{"compound": "anatase-phase TiO2 (space group I41/amd) with 0.781% of the O atoms replaced by Cl (4.6×10²⁰ cm⁻³)", "system": "dopants neutral and periodically arranged, cell fixed at undoped r2SCAN, Wyckoff site symmetry m, no SOC", "method": "r2SCAN", "remark": "the same calculation in HSE06 missed its lab check; another form is close in energy, and other methods may prefer it", "ε_F − ε_v [eV]": 2.804, "electron optical effective mass [m_e]": 0.800, "bare plasma frequency ω_p [eV]": 0.888}
{"compound": "stibnite Sb2S3", "system": "substitutional vanadium impurity at the antimony site, Wyckoff 4c, CN = 5 (S), d_avg = 2.70 Å", "method": "r2SCAN+rVV10", "number of unpaired electrons (q = +2)": 0.0, "number of unpaired electrons (q = +1)": 1, "number of unpaired electrons (q = 0)": 2, "number of unpaired electrons (q = -1)": 3, "number of unpaired electrons (q = -3)": 3, "number of unpaired electrons (q = -4)": 2}
{"compound": "bare (0001)-oriented Ru", "system": "band of the bend of CH bonded to two C and two Ru (mixed with the bend of CH bonded to two C and Ru; C-C stretch of CH bonded to two C and Ru; the 2nd highest in wavenumber of 3 such; one mode per cell) at the reacting site after the step RuCp2 → C10H9Ru* + H* (RuCp2 dissociates at a C-H bond of a ring), 1.0 nm² supercell", "method": "r2SCAN+rVV10", "remark": "such values missed their lab check in r2SCAN+rVV10; the product may have lower forms", "harmonic wavenumber [cm-1]": 1048}
{"compound": "the reaction SiIN(CH3)2* → N(CH3)2* + SiI* on Mo/Si-terminated tetragonal MoSi2(110)", "method": "harmonic transition-state theory on optB88-vdW//rev-vdW-DF2", "remark": "the same calculation in rev-vdW-DF2 missed its lab check on barriers", "lg(k_rev/s⁻¹) at 300 °C, site-normalised, unit coverages": 6.4}
{"compound": "adsorbate-free Co (0001) facet", "system": "F atom (bonded to 3 Co of the surface) of adsorbed atomic F, adsorbed at an areal density of 1.19/nm²", "method": "r2SCAN+rVV10", "closest F–Co contact distance to the surface [Å]": 2.02, "length of the longest bond from fluorine to surface cobalt [Å]": 2.03, "height z (z = 0 at the top heavy atom of the adsorbate-free surface) [Å]": 1.5}
{"compound": "hydrogenated amorphous silicon carbide (SiC:H) with 42% H (modelled as Si40C44H60)", "system": "reaction Si-CH3 + H2S → Si-SH + CH4 of one molecule with one Si-CH3 bond, at the bond with the lowest transition state found", "method": "PBE0-D3(BJ) on r2SCAN+rVV10 geometries", "remark": "barely checked against measurements; the glass is a bond-switching model; probably about 0.2 eV too low, to judge by coupled cluster on molecules", "barrier height from the molecule's lowest-energy configuration adjacent to the bond [eV]": 1.98}
{"compound": "amorphous In-Ga-Zn-O (In:Ga:Zn = 2:3:1)", "system": "O atom (bonded to 3 In and 1 Zn; 3.90 Å from the defect) at interstitial H (charge -1; as H on metal; nearest metals In at 1.9 Å, In at 2.0 Å, Ga at 2.7 Å, In at 3.1 Å and Zn at 3.2 Å)", "method": "HSE06 on r2SCAN geometries", "remark": "such values missed their lab check; a learned potential made the glass; usually not the lowest form at this charge; includes a lasting rearrangement of the glass", "¹⁷O quadrupole coupling C_Q (eQV_zz/h) [MHz]": -2.50}
{"compound": "α-quartz SiO2", "space_group": "P3221", "system": "oxygen-zirconium pair (O_i–Zr_Si), N↑ − N↓ equivalent to 1 μB at q = -1 and 0 μB at q = -2, higher-lying local minimum at q = -2", "method": "HSE06", "remark": "such energies were too low in their lab check", "vertical emission energy for radiative electron capture at charge state -1 [eV]": 1.02, "E_opt (vertical), electron photoionization to the conduction band from charge -2 [eV]": 5.53, "vertical emission energy for recombination of a valence band hole with the defect in charge state -2 [eV]": 2.29, "vertical absorption energy for exciting a valence band electron to the defect at charge -1 [eV]": 6.80}